crystal  case  method  remark  result
initially bare rutile GeO2(110), after replacing 3.7 O per nm² by S  periodic surface cell, 1.07 nm² in area  r2SCAN+rVV10  a rebuilt layer, which a real surface needn't reach; from a provisional projection; sensitive to the slab's thickness  pre-modification mean ICOHP of the back bonds to O that survive, at surface Ge that becomes bonded to 1 added S -6.27 eV; mean ICOHP per intact Ge–O back bond in the modified surface, surface Ge carrying 1 added S -5.73 eV
OH-covered m-ZrO2(001) with 7.5 nm⁻² bridge-bonded OH, after one-for-one Cl-for-OH exchange of 7.5 OH nm⁻²  periodic surface cell, 1.07 nm² in area  r2SCAN+rVV10  from a provisional projection  pre-modification mean ICOHP of the back bonds to O that survive, at surface Zr that becomes bonded to 2 added Cl -3.93 eV; mean ICOHP per intact Zr–O back bond in the modified surface, surface Zr carrying 2 added Cl -4.63 eV
Cl-substituted hexagonal La2O3(0001), initially bare, with 3.3 O per nm² each swapped for 2 Cl  periodic surface cell, 1.20 nm² in area  r2SCAN+rVV10  a rebuilt layer, which a real surface needn't reach; from a provisional projection  pre-modification mean ICOHP of the back bonds to O that survive, at surface La that becomes bonded to 3 added Cl -2.80 eV; mean ICOHP per intact La–O back bond in the modified surface, surface La carrying 3 added Cl -4.32 eV
initially bare tetragonal SrTiO3(001), TiO2-ended, after replacing 7.4 O per nm² by S  1.21 nm² cell  r2SCAN+rVV10  a rebuilt layer, which a real surface needn't reach; from a provisional projection  average ICOHP of uncleaved titanium–oxygen back bonds before the surface is modified (raised surface Ti with 3 added S attached) -5.66 eV; ICOHP on the modified surface averaged over the intact backbonds to O neighbors of a raised surface Ti bearing 3 added S -5.96 eV
hydroxylated α-Al2O3(1-102), with 4.1 terminal OH and 4.1 bridging OH per nm², after adsorbing 6.6 HCl per nm²  periodic surface cell, 1.22 nm² in area  r2SCAN+rVV10  a rebuilt layer, which a real surface needn't reach; from a provisional projection; the starting surface has a lower form  pre-modification mean ICOHP of the back bonds to O that survive, at surface Al that becomes bonded to 1 added Cl -4.84 eV; mean ICOHP per intact Al–O back bond in the modified surface, surface Al carrying 1 added Cl -4.40 eV